rVV10 predicts that ordered GeMg1.5Zn0.5O3 (P4mm) has a volume of 14.8 Å^3/atom.

SevenNet-0 (machine-learned potential) gives Nb2O8Pb3 (R-3m) a wavenumber of the lowest-lying optical phonon at the Brillouin zone centre (negative if imaginary) of -68.27 1/cm.